crystal & system & functional & remark & result \\
\hline
O diffusion along the coincidence interface of Mo(110) with TiN(001) & matched at 12:10 surface cells, rotated by 26.2°, TiN strained by -1.9% and -4.1% & r²SCAN & this method missed its lab check; an idealized interface & segregation energy from the energetically most favorable site in bulk molybdenum (negative if exothermic) -2.71 eV \\
Sn solute at the bcc Mo Σ13 (431)[-111] STGB & 0.99 solute atoms per nm² & RPBE & the same calculation in r2SCAN missed its lab check & segregation energy at the most stable site, relative to the most stable site in bulk Mo (negative = bound) -0.75 eV \\